At the HSE06@PBE level, rock salt silver chloride (on the lattice of NaCl) shows a theoretical E_g of 2.38 eV. Experiment gives unstrained AgCl (Fm-3m) a band gap of 3.25 eV (indirect).
According to rSCAN, zinc-blende ZnSe in F-43m has a formation enthalpy of -0.84 eV/atom. Measurements on it find a formation enthalpy of -163 kJ/mol, or -0.8447 eV/atom (298 K).
At the PET-MAD-S 1.6+D3(BJ) (machine-learned potential) level, PtS2 in P-3m1 (remark: doubtful: it relaxed to a cell whose proportions differ from the given one's by over 8%) shows a lowest Γ-point phonon frequency excluding acoustic modes (imaginary reported as negative) of 304.9 cm⁻¹.
At the DFT (r2SCAN) level, Cd2NF in P-3m1, No. 164 shows a N(E) within ~0.2 eV of E_F of 0.179 states/eV per atom and an avg. Fermi velocity v_F of 2.080 10⁵ m/s.